DFT results

Calculations on H4I2Rb2SSe (Pmm2, orthorhombic) with r²SCAN+D3(BJ)-ATM yield an atomic volume of 32.2 Å³/atom.
Calculations on As2B5Bi2Sb (R3m, rhombohedral) (biaxially strained by +1% in the (0001) plane) with r2SCAN meta-GGA (remark: without LO-TO splitting) yield a highest phonon wavenumber at q = 0 (without LO–TO splitting) of 660 cm⁻¹.
Calculations on NaTlAg2Te2 (P-3m1) (on the lattice of NaTlAu2Te2) with r2SCAN meta-GGA yield a theoretical Eg of 0.68 eV.
Calculations on CuPd2Ti (I4/mmm, tetragonal) (in the HfPd2Cu lattice) with r2SCAN meta-GGA yield a phonon-limited in-plane resistivity ρab at 300 K of 18.72 uOhm cm, a phonon contribution to the c-axis resistivity at 300 K of 12.51 uOhm cm, an e-ph coupling constant of 0.210 and an electron mean free path at 300 K of 8.974 nm.